Computed values

| Crystal | Symmetry | Case | Theory | Remark | Highest Γ-point phonon frequency [1/cm] |
|---|---|---|---|---|---|
| BeAl2SiN4 | I-42m, no. 121 | - | PET-OMAD-S (machine-learned potential) | without LO-TO splitting | 797 |
| ordered In0.5Ga2.5BSb4 | R3m, no. 160 | uniaxial [11-20] strain of -3%, laterally clamped | MACE-MPA-0+D3(BJ) (machine-learned potential) | without LO-TO splitting | 492 |